{"formula": "Li4BaAl6O12", "sg": "I-43m", "xc": "r2SCAN", "net magnetic moment [μB per atom]": 0.0}
{"formula": "Ag2Ni2Mo3O12", "sg": "P2_12_12_1", "xc": "r2SCAN+U", "remark": "the magnetic order is undecided", "net magnetic moment [μB per atom]": 0.0}
{"formula": "FeGaB", "sg": "Pmma", "xc": "r2SCAN", "net magnetic moment [μB per atom]": 0.0}
{"formula": "Cs2RbPb4CuF12", "sg": "C2/m", "xc": "PBE0", "net magnetic moment [μB per atom]": 0.0}